First-principles data

Si_B-doped cubic BN (F-43m) at 6.25% B-site occupancy (5.3×10^21 cm^-3) (periodic array of neutral dopants, at the undoped r2SCAN lattice, no spin-orbit coupling) was studied in LAK on r²SCAN geometries (remark: not checked against measurements), where its calculated forbidden energy gap of the dopant-free host equals 5.528 eV.
SiGe (F-43m) with S on 1.56% of the Si sites (3.7×10²⁰ cm⁻³) (ordered alloy, periodic array of neutral dopants, at the undoped r2SCAN lattice, site symmetry -43m, no spin-orbit coupling) was studied in r2SCAN (remark: not checked against measurements), where its calculated forbidden energy gap of the dopant-free host equals 0.774 eV.
Within HSE06 on r²SCAN geometries, InGaZnO4 (R3m) with B on 25% of the Zn sites (3.1×10²¹ cm⁻³) (crystal with Ga and Zn in separate layers, periodic array of neutral dopants, at the undoped r2SCAN lattice, site symmetry m, no spin-orbit coupling) (remark: not checked against measurements) is found to have a calculated forbidden energy gap of the dopant-free host of 2.996 eV.